At the HSE06 on r2SCAN geometries level, an O atom (bonded to 1 In and 3 Zn; 3.69 Å from the defect) at an O vacancy holding two H (charge 0; as two H on metals; the missing O was bonded to 2 In and 2 Zn; nearest metals Zn at 1.9 Å, In at 2.1 Å, In at 2.2 Å, Zn at 3.0 Å and Zn at 3.3 Å) in amorphous ternary oxide containing indium and zinc in a mole ratio of 1 to 2 (remark: such values missed their lab check; a learned potential made the glass) shows an electric quadrupole coupling constant C_Q of the O-17 nucleus of -3.23 MHz.
According to DFT-r2SCAN, an O atom (bonded to 1 In and 2 Ga; 3.38 Å from the defect) at an O vacancy (charge +2; the missing O was bonded to 3 In and 1 Ga; nearest metals In at 2.2 Å, In at 2.3 Å, Ga at 2.3 Å, In at 2.7 Å and In at 3.4 Å) in amorphous InGaZnO4 quenched at 270 K/ps (remark: such values missed their lab check; a learned potential made the glass; the structure isn't a minimum in HSE06) has an electric quadrupole coupling constant C_Q of the O-17 nucleus of 5.75 MHz and a quadrupolar asymmetry of 0.56.
At the DFT-r2SCAN level, an O atom (bonded to 2 In, 1 Ga and 1 Zn; 2.87 Å from the defect) at an O vacancy (charge +2; the missing O was bonded to 2 In and 2 Zn; nearest metals Zn at 1.9 Å, In at 2.2 Å, In at 2.3 Å, Zn at 2.5 Å and In at 3.6 Å) in In-Ga-Zn oxide (amorphous, 3:1:2 metal atomic ratio) (remark: such values missed their lab check; a learned potential made the glass) shows an electric quadrupole coupling constant C_Q of the O-17 nucleus of -1.60 MHz and a quadrupolar asymmetry of 0.39.
According to LAK on r2SCAN geometries, an O atom (bonded to 3 In and 1 Ga; to 2 In and 1 Ga without the defect; 2.94 Å from the defect) at an O vacancy holding one H (charge +1; as H on metal; the missing O was bonded to 1 In and 2 Ga; nearest metals Ga at 1.8 Å, In at 1.9 Å, Ga at 2.2 Å, Ga at 3.6 Å and Ga at 3.7 Å) in In-Ga-Zn oxide (amorphous, 1:2:1 metal atomic ratio) (remark: such values missed their lab check; a learned potential made the glass; includes a lasting rearrangement of the glass) has an electric quadrupole coupling constant C_Q of the O-17 nucleus of 3.55 MHz.
At the LAK on r2SCAN geometries level, an O atom (bonded to 2 In and 2 Ga at 1.87 to 2.50 Å) in In-Ga-Zn oxide (amorphous, 1:1:2 metal atomic ratio) (defect-free, quenched sample 1) (remark: such values missed their lab check; a learned potential made the glass) shows an electric quadrupole coupling constant C_Q of the O-17 nucleus of 3.86 MHz.
At the DFT-r2SCAN level, an O atom (bonded to 4 In; 3.53 Å from the defect) at interstitial H (charge +1; as a hydroxyl; nearest metals Zn at 2.3 Å, In at 2.6 Å, In at 2.7 Å, In at 2.8 Å and In at 2.8 Å) in amorphous In-Zn oxide (In:Zn = 2:1) (remark: such values missed their lab check; a learned potential made the glass) shows an electric quadrupole coupling constant C_Q of the O-17 nucleus of -1.91 MHz and a quadrupolar asymmetry of 0.83.
At the LAK on r2SCAN geometries level, an O atom (bonded to 1 In and 2 Ga at 1.84 to 2.10 Å) in amorphous ternary oxide containing indium and gallium in a mole ratio of 1 to 1 (defect-free, quenched sample 4) (remark: such values missed their lab check; a learned potential made the glass) shows an electric quadrupole coupling constant C_Q of the O-17 nucleus of 5.02 MHz.
According to DFT-r2SCAN, an O atom (bonded to 1 In and 3 Zn; 3.71 Å from the defect) at interstitial H (charge -1; as a hydroxyl; nearest metals Zn at 2.3 Å, Zn at 2.3 Å, Zn at 2.5 Å, In at 2.7 Å and In at 3.1 Å) in In-Ga-Zn oxide (amorphous, 4:2:3 metal atomic ratio) (remark: such values missed their lab check; a learned potential made the glass; it may ionize in a larger cell; metals trap two of the electrons, and in HSE06 such forms are almost never as stable as charge +1) has an electric quadrupole coupling constant C_Q of the O-17 nucleus of -2.88 MHz and a quadrupolar asymmetry of 0.48.